Simulation summary

## orthorhombic BeCsF3 (001) surface [No. 19], thickness t = 12.9 Å
SevenNet-0 (machine-learned potential) results
surface energy per unit area: 0.1 J/m²

## monoclinic MoReS4 [No. 6], 2D sheet, 2L
rev-vdW-DF2 results
calculated E_gap: 0.2 eV